Simulation summary

crystal; space group; system; theory; remark; specific surface energy [J/m^2]
orthorhombic ZnTa₂O₆(130) surface; Pbcn; -; DFT-r2SCAN; -; 1.21
cubic UB₁₂(210) surface; Fm3̄m; -; DFT-r2SCAN; -; 3.16
AgMgBeAlTe4; I-4; (110) surface; DFT-r2SCAN; -; 0.37
rhombohedral ZnAlPSe(112̄0) surface; R3m; -; DFT-r2SCAN; -; 0.72
monoclinic RuAsSe(010) surface; P2₁; -; r²SCAN+rVV10; may be polar; 1.52
GaAlAs2; P3m1; (10-13) surface; r²SCAN+rVV10; -; 1.03
monoclinic Tl₂Ni₂O₇(100) surface; C2; treated as non-magnetic; r²SCAN+U; may be polar; 0.96
Sr2ScSbO6; P21/c; (100) surface; DFT-r2SCAN; -; 1.50
rhombohedral HfZr₂N₄(0001) surface; R3̄m; -; DFT-r2SCAN; -; 0.82
CrB-type ScSi(111) surface; -; -; DFT-r2SCAN; -; 1.29
monoclinic CrTaO₄(011) surface; P2/c; -; DFT-r2SCAN; -; 1.49
triclinic Ag₃CuSi₂Te₆(101) surface; P1; -; r²SCAN+rVV10; may be polar; 0.41